First-principles data

## GaMnZrC [No. 187]
MACE-MPA-0 (machine-learned potential) results
E_form: -0.4 eV/atom

## Cu4AgTa [No. 216]
SCAN+rVV10 results
E_form: 0.1 eV/atom

## ReSrTeO6 [No. 149]
MS-PBEl results
E_form: -1.6 eV/atom

## α-ThSi2-type lanthanum disilicide
HSE results
remark: doubtful: it includes the strain energy of another functional's geometry
E_form: -0.7 eV/atom
experiment: formation enthalpy = -44.4 kcal/mol (298 K)

## HgCoCd2Te4 [No. 25]
r²SCAN results
E_form: -0.3 eV/atom

## CuScS2 [No. 166]
GGA-PBEsol results
E_form: -1.2 eV/atom

## AuFe4Ta [No. 216]
vdW-DF-C09 results
remark: doubtful: it includes the strain energy of another functional's geometry
E_form: -0.1 eV/atom

## VPtTe4 [P2/m]
r²SCAN+rVV10 results
remark: doubtful: it includes the strain energy of another functional's geometry
E_form: -0.4 eV/atom